Calculated properties

formula	system	method	remark	result
NH2/NH-terminated β-Si3N4(0001) (6.0 NH2/nm², 6.0 NH/nm²)	etch step (*N)2(*NH)SiH + HF(g) → (*N)2(*NH)SiF + H2(g) (HF replacing H), A_cell = 1.50 nm²	transition-state theory on HSE06-D3(BJ)//r2SCAN+rVV10 with a CCSD(T) cluster correction	r2SCAN+rVV10 missed its lab check on barriers	log10 k (k in s⁻¹, reaction from the adsorbed state, 25 °C) -21.1; log10 k (k in s⁻¹, reaction from the adsorbed state, 250 °C) -6.4; log10 k (k in s⁻¹, reaction from the adsorbed state, 600 °C) 1.4
thermal ALD of Mo on Mo(111) from Mo(N(CH3)2)4, then Al(CH3)3	doses: 10 Pa for 2 s then 100 Pa for 10 s, with 5 s purges	a mean-field microkinetic model on r2SCAN+rVV10//rev-vdW-DF2 (worse than guessing on published processes)	this model missed its lab check; the model has no sink for the precursor's carbon, so any that stays limits growth; saturation is unsure, as dense layers rebuild the surface; no growth of Mo, with solid C favoured; that may be false, as this functional puts deposition too far uphill	net number of Mo atoms deposited per unit area per cycle at 100 °C 0.00 atoms/nm²; net number of Mo atoms deposited per unit area per cycle at 200 °C 0.00 atoms/nm²; net number of Mo atoms deposited per unit area per cycle at 300 °C 0.00 atoms/nm²; net number of Mo atoms deposited per unit area per cycle at 400 °C 0.00 atoms/nm²